DFT results

Q: What does ωB97M-V//ωB97X-D3(BJ) give for gaseous AlHFCl (name: chlorofluorohydridoaluminium) (remark: not checked against measurements)?
A: The adiabatic EA is 0.62 eV and the vertical detachment energy (VDE) of the anion is 1.67 eV.

Task: estimate the ωB97M-V//ωB97X-D3(BJ) result for gaseous ScBr(NH2) (name: amidobromoscandium) (remark: not checked against measurements).
Answer: adiabatic EA 1.06 eV

Q: What does r2SCAN-D4//ωB97X-D3(BJ) give for gaseous TiCl(OH)2 (name: chlorodihydroxotitanium) (remark: not checked against measurements; a ground state's spin is unsure)?
A: The adiabatic EA is 0.55 eV and the vertical detachment energy (VDE) of the anion is 1.11 eV.

Task: estimate the r2SCAN-D4//ωB97X-D3(BJ) result for gaseous Hf(NHMe)(OMe)3 (name: trimethoxo(methylamido)hafnium) (remark: not checked against measurements; the ion is at best metastable).
Answer: adiabatic EA -0.45 eV and vertical detachment energy (VDE) of the anion 0.51 eV